First-principles data

According to MACE-MPA-0 (machine-learned potential), Ti3Hf3O (Cm) has a shear modulus (Hill average) of 43.06 GPa and a Young's modulus (Hill average) of 116.5 GPa.
At the SevenNet-0 (machine-learned potential) level, LiAgCO3 (P21) shows a shear modulus (Hill average) of 13.60 GPa, a Young's modulus (Hill average) of 35.61 GPa, a highest zone-centre vibration of the computed cell of 1515 cm⁻¹, a Poisson's ratio (Hill average) of 0.309, a longitudinal speed of sound in a polycrystal of 3.531 km/s and a transverse speed of sound in a polycrystal of 1.857 km/s.
At the r²SCAN level, Al2Ga2As3P (Fmm2) shows a shear modulus (Hill average) of 48.12 GPa, a Young's modulus (Hill average) of 119.7 GPa, an energy of mixing from GaAlAs2 and GaAlP2 in the P-4m2 structure of 3.437 meV/atom, a Poisson's ratio (Hill average) of 0.243, a Vickers hardness (empirical estimate) of 7.266 GPa and a longitudinal speed of sound in a polycrystal of 5.811 km/s.
At the PET-OMat-S (machine-learned potential) level, W3VZr2Si3 (Amm2) shows a shear modulus (Hill average) of 97.44 GPa, a Young's modulus (Hill average) of 250.6 GPa, a highest zone-centre vibration of the computed cell of 452.7 cm⁻¹, an energy of mixing from ZrWSi and VWSi in the P-62m structure of 34.42 meV/atom, a Poisson's ratio (Hill average) of 0.286 and a longitudinal speed of sound in a polycrystal of 5.707 km/s.